Computed values

Calculations on KCoO2 (P4/nmm) (+2% biaxial strain in the (001) plane, other dimensions held) with PBEsol+DMFT (remark: not the ground state) yield a computed band gap of 2.44 eV. With GGA-PBEsol, we obtain for VTa2 (P-3m1, No. 164) a volume per atom of 16.2 Å^3/atom. With DFT-LDA, we obtain for MnSn (P213, No. 198) a magnetization M of 1.60 μ_B/atom. With HSE, we obtain for TiAuGa (F-43m, No. 216) (on the lattice of HfAuGa) a computed band gap of 0.87 eV. Calculations on Al3B2As5 (R3m) with PET-MAD-S 1.6 (machine-learned potential) yield a volume per atom of 19.2 Å^3/atom. Calculations on Pt6In2N (Fm-3m, No. 225) with r²SCAN yield a ΔE_f of 0.03 eV per atom. Calculations on BaCaAs2 (P-6m2) (-1% uniaxial strain along [1-100]) with PET-OMat-S+D3(BJ) (machine-learned potential) (remark: without LO-TO splitting) yield a highest Γ-point phonon frequency of 206 cm^-1. With optB88-vdW, we obtain for MgTi2Ir (Fm-3m) a ΔE_f of -0.30 eV per atom.